Hf2MoWO10 [Pm] by DFT-PBEsol → Hill shear modulus 13.10 GPa, modulus of elasticity (Hill average) 32.26 GPa, highest zone-center phonon frequency of the computed cell 1013 1/cm, polycrystalline Poisson's ratio ν (Hill average) 0.232, aggregate compressional wave velocity V_P 2.621 km s⁻¹, isotropic aggregate V_S 1.549 km s⁻¹